Calculated properties

Q: What does r2SCAN+rVV10 give for the TiSi2(111) (Fddd)/hexagonal LaBr3(10-10) interface (remark: this method failed a lab check: work of separation)?
A: The W_sep is 0.21 J/m².

Q: What does r2SCAN+rVV10 give for the orthorhombic SrH2(011)/cubic PbS(100) interface?
A: The W_sep is 0.63 J/m², the closest atomic contact across the interface is 2.27 angstrom and the interfacial dipole is -0.64 eV.